wurtzite Al₀.₇₅Sc₀.₂₅N:Si with 6.25% cation-site substitution and 2.08% of cation sites vacant for charge compensation, (0001)-oriented film at +3% epitaxial strain, biaxial, one Al₃₂Sc₁₂Si₃N₄₈ special quasirandom structure, uniform switching through the hexagonal layered (h-BN-type) phase
functional: PBEsol
remark: the same calculation in r2SCAN+rVV10 missed its lab check; real films switch at far lower fields
E_c,int from the path's maximum slope, forward direction: 11.2 MV/cm
ideal coercive field from the steepest point of the switching energy profile, backward: 11.3 MV/cm